[r2SCAN meta-GGA] MgZnO2 [Pmc21], Li on Zn's site, an ordered alloy: Q_Bader(Li), q = -1 = 0.89 e